First-principles data

- Au5Cu in P-62m, on the lattice of Au5Ag: PBEsol phonon-induced electrical resistivity parallel to the basal plane at 300 K 4.794 micro-ohm cm, c-axis electron-phonon resistivity at 300 K 5.334 micro-ohm cm, λ 0.284, conduction-electron mean free path at 300 K 18.79 nm
- tetragonal Pd4CuIn3 in P4/mmm, at the lattice parameters of Pd4CuAl3: r2SCAN phonon-induced electrical resistivity parallel to the basal plane at 300 K 4.178 micro-ohm cm, c-axis electron-phonon resistivity at 300 K 4.970 micro-ohm cm, λ 0.206, conduction-electron mean free path at 300 K 26.55 nm
- tetragonal MgLaIrGe2 in I-4m2: r2SCAN phonon-induced electrical resistivity parallel to the basal plane at 300 K 32.54 micro-ohm cm, c-axis electron-phonon resistivity at 300 K 33.09 micro-ohm cm, λ 0.295, conduction-electron mean free path at 300 K 7.367 nm
- tetragonal Mo5PtAl2 in P-4m2: r2SCAN phonon-induced electrical resistivity parallel to the basal plane at 300 K 65.36 micro-ohm cm, c-axis electron-phonon resistivity at 300 K 82.93 micro-ohm cm, λ 0.962, conduction-electron mean free path at 300 K 2.405 nm
- tetragonal V3Mo5 in P4/mmm: r2SCAN phonon-induced electrical resistivity parallel to the basal plane at 300 K 5.501 micro-ohm cm, c-axis electron-phonon resistivity at 300 K 6.532 micro-ohm cm, λ 0.319, conduction-electron mean free path at 300 K 14.20 nm
- tetragonal Mg2PtAg in P4/mmm: r2SCAN phonon-induced electrical resistivity parallel to the basal plane at 300 K 6.016 micro-ohm cm, c-axis electron-phonon resistivity at 300 K 5.731 micro-ohm cm, λ 0.306, conduction-electron mean free path at 300 K 19.53 nm
- tetragonal CaNiSn3 in I4mm: r2SCAN phonon-induced electrical resistivity parallel to the basal plane at 300 K 22.99 micro-ohm cm, c-axis electron-phonon resistivity at 300 K 27.15 micro-ohm cm, λ 0.366, conduction-electron mean free path at 300 K 9.154 nm
- tetragonal Pd2Au2Sn in I4/mmm, at the lattice parameters of Pd2Au2Al: PBEsol phonon-induced electrical resistivity parallel to the basal plane at 300 K 5.919 micro-ohm cm, c-axis electron-phonon resistivity at 300 K 6.393 micro-ohm cm, λ 0.237, conduction-electron mean free path at 300 K 18.00 nm